At the PBEsol on HSE06 geometries level, Ti on Hf's site next to interstitial H in HfO2 (Pca21) (charge +2, spin 1/2, about C1 symmetry, nucleus: Hf with 7 O at 2.11 to 2.22 Å, 2.16 Å from the atom with the most spin) (remark: hardly checked against measurements for such a metal; the electron may be partly the host's own; the isotropic part lacks core polarization) shows an A<sub>iso</sub>(¹⁷⁷Hf) of -11.5 MHz and a ¹⁷⁷Hf anisotropic hyperfine parameter b (A∥ = a + 2b) of -0.34 MHz.